Simulation summary

Crystal; System; Theory; Remark; Result
a free-standing (100) film of 6 cation layers cut from monoclinic (P21/c) Hf0.5Zr0.5O2; Hf and Zr in alternate planes, with 1 × (O replaced by NH) on each face per 27 Å² cell; HSE06 on r2SCAN+rVV10 geometries; "this method missed its lab check; sensitive to the arrangement of H; the k-mesh can miss a band edge"; ionisation energy (from the bulk band edge, mean of both faces) 7.03 eV
T-phase (P42/nmc) ZrO2 (001) film with 6 layers of metal ions and vacuum on both sides; indexed on a 3.6 × 3.6 × 5.2 Å cell, with 1 × (3 O replaced by 2 N) on each face per 26 Å² cell; HSE06 on r2SCAN+rVV10 geometries; "not checked against measurements; it may have no barrier to the lower form; only metastable; the k-mesh can miss a band edge"; "ionisation energy (mean of both faces) 5.41 eV; electron affinity (mean of both faces) 2.49 eV; computed band gap (counting any surface states) 2.92 eV"
freestanding (001)-oriented HfO2 thin film 6 cation layers thick, cut from the ferroelectric orthorhombic Pca2_1 phase; polar axis c, with 1 × (Cl⁻ added on the positive face and H⁺ added on the negative face) per 26 Å² cell; one-shot HSE06 on r2SCAN+rVV10 orbitals and geometries; "not checked against measurements; sensitive to the arrangement of H; the k-mesh can miss a band edge"; "ionisation energy (polarization's positive face) 7.59 eV; ionisation energy (polarization's negative face) 7.19 eV; electron affinity (polarization's positive face) 2.60 eV; electron affinity (polarization's negative face) 2.20 eV; computed band gap (counting any surface states) 4.99 eV"